1. reaction Ru(C6H6)(tmm)* → Ru(CH2C(CH)CH2)(C6H6)* + H* on Ru(0001) precovered with 7.5 NH per nm², 1.59 nm² cell, tmm: trimethylenemethane: RPBE//rev-vdW-DF2 (remark: the layer has a lower arrangement that the search missed) TS energy shift, covered minus clean surface, gas-referenced 1.31 eV
2. (CH₃)₂NNH₂* → N(CH₃)₂* + NH₂* on Mo(110) precovered with 10.7 F atoms/nm², 1.12 nm² of surface per periodic cell: optB88-vdW//rev-vdW-DF2 (remark: the same calculation in rev-vdW-DF2 missed its lab check on clean surfaces' barriers; the layer has a lower arrangement that the search missed; the layer rearranges into a higher form than its reference, and a lower one may exist) TS energy shift, covered minus clean surface, gas-referenced -0.06 eV
3. the reaction RhF6* + Si* → RhF5* + SiF* on Rh(111) precovered with 9.9 Si per nm², 1.01 nm² cell: r²SCAN+rVV10//rev-vdW-DF2 (remark: the same calculation in rev-vdW-DF2 missed its lab check on clean surfaces' barriers; the surface itself rearranges; only an estimate, as no saddle converged; the slab's lower magnetic state isn't used) TS energy shift, covered minus clean surface, gas-referenced -2.18 eV
4. reaction Ir(EtCp)(chd)* → Ir(cyclo[CH2CHCHCHCHCH])(EtCp)* + H* on Ir(211) precovered with 7.7 NH per nm², 1.82 nm² cell, chd: 1,3-cyclohexadiene: optB88-vdW//rev-vdW-DF2 (remark: the same calculation in rev-vdW-DF2 missed its lab check on clean surfaces' barriers; it binds differently on the clean surface; the clean surface's value is doubtful) TS energy shift, covered minus clean surface, gas-referenced 3.69 eV
5. SiI₃* → SiI₂* + I* on δ-Ni₂Si(100) (b < a < c), Ni-terminated, 13.4 Si nm⁻² precoverage, 1.05 nm² of surface per periodic cell: RPBE//rev-vdW-DF2 (remark: the surface itself rearranges; the clean surface's value is doubtful) TS energy shift, covered minus clean surface, gas-referenced 1.74 eV
6. H loss from SiH₃N(CH₃)₂* to give SiH₂N(CH₃)₂* and H* on the Si-terminated (10-12) facet of TaSi₂ already carrying 7.9 Cl adatoms per nm², 1.53 nm² of surface per periodic cell: optB88-vdW//rev-vdW-DF2 (remark: the same calculation in rev-vdW-DF2 missed its lab check on clean surfaces' barriers; the layer has a lower arrangement that the search missed; the surface itself rearranges; the layer rearranges into a higher form than its reference, and a lower one may exist; may include a further rebuilding of the surface) TS energy shift, covered minus clean surface, gas-referenced 0.90 eV